PBE gives the (11-20) surface plane of MgAl (R-3m, no. 166) (9.2 Å thick film) an average nearest-neighbor distance of 2.883 Å, a slab thickness between the outermost nuclei of 7.687 Å and a minimum distance between any two atoms of 2.809 Å.